Formula  Space group  Functional  Result
Pd₂Ta  Immm  r2SCAN meta-GGA  modulus of elasticity in shear 78 GPa; elastic modulus (E) 209 GPa
Nb₇Ge₂C₆  R-3m  r2SCAN meta-GGA  magnetization M 0.00 μB per atom
NaBiS2  Fd-3m  r2SCAN+rVV10  cell volume per atom 23.4 A^3/atom
fluorite-type SrF₂  -  HSE06 hybrid DFT  calculated Eg^dir 9.12 eV